DFT (r2SCAN) run on wurtzite GaN, defect pair of a substitutional Mg impurity at the Ga site and a substitutional S impurity at the N site (Mg_Ga–S_N), charge state 0 (remark: such values missed their lab check) finished: initial-state chemical shift of the N 1s binding energy with respect to the defect-free host, averaged over 3 atoms located 2.4 Å from the center of the defect = -0.85 eV, N 1s E_B(defective) − E_B(pristine) in the initial-state picture for an atom 3.9 Å from the defect centre = 0.08 eV